MACE-MPA-0 (machine-learned potential) run on Ti6In2C (P4/mmm, no. 123) finished: Hill shear modulus = 55.85 GPa, aggregate Young's modulus Y (VRH) = 142.8 GPa, elastic stiffness constant C11 = 161.9 GPa, elastic stiffness constant C12 = 82.27 GPa, elastic stiffness constant C13 = 87.39 GPa, elastic stiffness constant C33 = 132.6 GPa
HISS run on Ca2RuNiGe2 (P-4m2, no. 115) finished: lowest zone-centre optic mode frequency (negative when imaginary) = 143.5 1/cm
MACE-MPA-0 (machine-learned potential) run on BaBi2Al2O7 (R32, no. 155) finished: lowest zone-centre optic mode frequency (negative when imaginary) = -50.99 1/cm
DFT-PBEsol run on La3CaMg2 (P4/mmm) finished: lowest zone-centre optic mode frequency (negative when imaginary) = 58.78 1/cm, phonon-limited basal-plane resistivity at 300 K = 41.80 micro-ohm cm, phonon resistivity ρ_ph parallel to c at T = 300 K = 166.5 micro-ohm cm, electron-phonon coupling constant λ = 0.229, mean free path of electrons at 300 K = 5.947 nm
HISS run on Cd2Hg2SeS3 (C2, no. 5) finished: computed lowest direct bandgap = 1.492 eV
SCAN0 run on Mg3HgO4 (Cmmm) finished: computed lowest direct bandgap = 3.567 eV
HSE06+BSE run on K2SiCl6 (Fm-3m, no. 225), same cell size and shape as Rb2SiCl6 finished: lowest direct exciton binding energy = 1.594 eV, refractive index n at 589 nm with electron-hole interaction = 1.787
DFT-r2SCAN run on scandium(III) selenide (R-3, no. 148) finished: orientationally averaged effective hole mass (harmonic average) = 0.351 m_e